r2SCAN+rVV10 predicts that platinum-site copper (site 1 of 4) in Ti2Pt9Ge (space group P4/mmm, tetragonal) (sublattice concentration 1/18) has a density of states within about 0.4 eV of the Fermi level of 0.511 states/eV per atom.
r²SCAN gives RhPt2Al3 (space group P4/mmm) a volume of 14.0 Å³/atom.
PBEsol gives a neutral Cu-on-Al antisite (site 3 of 3) in La2AgCu3Al4 (space group P-4m2) (30-atom cell, from the pure elements) a formation energy of 1.01 eV.
r²SCAN gives Mn3O4 (space group I4_1/a, tetragonal) a lattice constant a of 6.115 Å and a lattice constant c of 8.247 Å.